DFT results

With CHGNet 0.3.0 (machine-learned potential), we obtain for Al2In2PAs3 (space group C2/m) a mean atomic volume of 22 Å3/atom.